Simulation summary

compound, system, method, remark, ΔEB(Ni 2p3/2) relative to the substrate line [eV], initial-state Ni 2p3/2 chemical shift referenced to the substrate signal [eV], Ni 2p3/2 core-level shift from the substrate line (final-state part only) [eV]
"NiSi(010) (clean surface, Pnma indexing, b = shortest axis)", "surface Ni atom (bonded to H and 5 Si, and to Si of the adsorbate; 0.2 Å above the adsorbate-free surface's top heavy atom) beside intact adsorbed trisilylamine, areal coverage of 0.89 per square nanometer", r2SCAN ΔSCF on r2SCAN+rVV10 geometries, "its lab check passed, but had no case like this; the thin slab distorts; the surface is metastable, as it has a lower form; partly dissociated, with a bond stretched by over 18%; at best metastable, as a reacted form is lower", -0.58, -0.40, -0.18